DFT results

Task: estimate the binary-encounter-Bethe (BEB) theory on Hartree-Fock orbitals with an ωB97M-V threshold result for gaseous NbCl5 (name: niobium pentachloride) (remark: not checked against measurements; Hartree-Fock's electronic state may differ from DFT's).
Answer: 12 eV total electron ionisation (EI) cross-section 0.150 Å², 15 eV total electron ionisation (EI) cross-section 1.61 Å², 20 eV total electron ionisation (EI) cross-section 6.17 Å², 30 eV total electron ionisation (EI) cross-section 12.3 Å², 50 eV total electron ionisation (EI) cross-section 17.3 Å² and 70 eV total electron ionisation (EI) cross-section 18.3 Å²

Q: What does transition-state theory on ωB97M(2)//PBE0-D3(BJ) give for the gas-phase reaction GeH3(OiPr) → GeH2 + iPrOH (remark: not checked against measurements)?
A: The log10[k∞(200 °C)/s⁻¹] is -12.9, the log10[k∞(300 °C)/s⁻¹] is -8.3 and the log10[k∞(400 °C)/s⁻¹] is -5.1.

Q: What does r2SCAN+rVV10 give for a H_i center in rhombohedral Bi2Te3 [R-3m]?
A: The closest hydrogen–tellurium distance, charge state +1 is 1.90 Å and the closest hydrogen–bismuth distance, charge state -1 is 1.84 Å.

Q: What does TASK on r2SCAN geometries give for rhombohedral InGaZnO4 (R3m) with Nb substituting for 11.1% of the Zn (1.4×10²¹ dopants per cm³) (periodically doped crystal, Ga and Zn segregated by layer, neutral dopants, cell held at the pristine r2SCAN size and shape, no spin-orbit interaction) (remark: not checked against measurements)?
A: The Fermi level referenced to the CBM in the charged, jellium-compensated undoped cell with as many conduction electrons is 1.261 eV.

Q: What does rev-vdW-DF2 give for the band of the Mo-Cl stretch of Cl bonded to Mo (mixed with the skeletal bend at Mo bonded to Cl, Ge and two O; one mode per cell) at the reacting site after the step Ge-H* + MoO2Cl2 → Ge-MoO2Cl* + HCl on Ge(100)-(2×1), with one H on each dimer atom (1.3 nm² cell) (remark: the product may have lower forms)?
A: The harmonic frequency ω is 412 cm^-1.

Task: estimate the ωB97X-D3(BJ) result for gaseous GeCl3(OH)⁻ (doublet, anion of: trichloro(hydroxy)germane).
Answer: maximum Hirshfeld spin population on a single Cl atom 0.21 and sum of Hirshfeld spin populations on O and H of the hydroxo ligand 0.04

Q: What does DFT (LDA) give for wurtzite AlN with La on 16.7% of the cation sites ((0001) film at -2% biaxial strain, one quasi-random Al40La8N48 cell, single domain) (remark: not checked against measurements)?
A: The elastic tensor component C11 is 294 GPa, the elastic tensor component C12 is 158 GPa, the elastic tensor component C13 is 116 GPa, the elastic tensor component C33 is 331 GPa and the elastic tensor component C44 is 68 GPa.

Task: estimate the PBE0-D3(BJ)//ωB97X-D3(BJ) result for the gas-phase dissociative electron attachment e⁻ + AlCl2(AsH3) → AlCl2⁻ + AsH3 (remark: not checked against measurements).
Answer: thermochemical onset at 0 K -1.74 eV